Computed values

We ran HSE06@PBE on a (001) surface slab of LiF (lithium fluoride) (thickness ~10 Å, Na replacing the outermost Li atoms) and found that its calculated minimum direct energy gap is 7.509 eV. When the beta-NaFeO2-type ZnGeN2 (100) surface (10.9 Å thin film) is calculated with DFT-PBEsol, the mean distance to the closest neighbouring atom is 1.850 angstrom, the height difference between the highest and lowest nuclei in the film is 9.336 angstrom and the smallest interatomic separation is 1.754 angstrom. When Al2O3 (R-3c) is measured, the mean surface energy is 1 J/m² (from equilibrium with liquid nickel, sessile drop). When the alpha-Al2O3 (0001) surface [R-3c] (4.4 Å thin film) is calculated with PBEsol+D3(BJ) (remark: doubtful: it includes the strain energy of another functional's geometry), the γ_surf is 2.22 J/m^2. When a free-standing 2D crystal of 2H-TaS2 (1-layer) is calculated with rVV10, the calculated band gap is 0.00 eV. When Zr3HfSe8 [Pmm2] is calculated with PBE+D3(BJ), the atomic volume is 25.8 Å³/atom. When the (010) surface plane of AuSe (gold selenide) [C2/m] (3.7 Å thin film) is calculated with revPBE, the vacuum work function is 3.30 eV. When the (001) surface of Al4GeO8 [C2/m] (22.8 Å film) is calculated with rigid-ion Morse (force field), the γ_surf is 2.42 J/m^2. When PbSnO2Cl2 [Pc] is calculated with rev-vdW-DF2, the mean spacing of neighbouring layers is 6.365 angstrom.